DFT results

Within r2SCAN, orthorhombic GaAu2Mg2 [No. 71] is found to have a volume of 19 Å³/atom. tetragonal Pt7MnSi2 [No. 139] was studied in LDA, where its volume equals 15 Å³/atom.